Simulation summary

| Compound | Space group | System | Functional | Result |
|---|---|---|---|---|
| Ga4Al4PNSb6 | I-42m | - | PET-OMAD-S (machine-learned potential) | bulk elastic modulus 58 GPa |
| indium monosulfide (InS) | C2/m | ultrathin sheet, 2 layers | LDA | hole eff. mass (directional harmonic avg.) 1.195 m_e |
| B1 lithium chloride | - | - | PBEsol | hole eff. mass (directional harmonic avg.) 1.144 m_e |
| cobalt ditelluride (CoTe2) | - | (010)-oriented film, about 9 Å thick | PBE | vacuum work function 4.74 eV |